The (210) surface of PrRhSi (space group P213) was studied in RPBE (remark: on (210), nearest to Si), where its final-state energy E$_{FS}$ for N$_2$ dissociation (adjacent fragments, RPBE) equals -1.78 eV.
The (101) surface plane of Ga1 La1 Zn1 (space group Pnma, #62) was studied in RPBE (remark: on (101), nearest to Ga), where its final-state energy E$_{FS}$ for N$_2$ dissociation (adjacent fragments, RPBE) equals -0.56 eV.
The (11-21) surface plane of In1 Ni1 Y1 (space group P-62m, #189) was studied in RPBE (remark: on the YNi side of (11−21), nearest to Ni), where its final-state energy E$_{FS}$ for N$_2$ dissociation (adjacent fragments, RPBE) equals -0.36 eV.
The (001) surface plane of Ge2 Ru5 Ti1 V2 (space group I4/mmm, #139) was studied in RPBE (remark: on the VGe side of (001), nearest to V), where its final-state energy E$_{FS}$ for N$_2$ dissociation (adjacent fragments, RPBE) equals 0.37 eV.
The (11-21) surface plane of In1 La1 Pd1 (space group P-62m, #189) was studied in RPBE (remark: on the LaPd side of (11−21), nearest to La and Pd), where its final-state energy E$_{FS}$ for N$_2$ dissociation (adjacent fragments, RPBE) equals -0.05 eV.
The (0001) surface plane of Ge2 Ru5 V2 Zr1 (space group R-3m, #166) was studied in RPBE (remark: on the Zr side of (0001), nearest to Ru and Zr), where its final-state energy E$_{FS}$ for N$_2$ dissociation (adjacent fragments, RPBE) equals -2.23 eV.
The (210) surface plane of P1 Pd1 Zr1 (space group Pnma, #62) was studied in RPBE (remark: on (210), nearest to P), where its final-state energy E$_{FS}$ for N$_2$ dissociation (adjacent fragments, RPBE) equals 0.81 eV.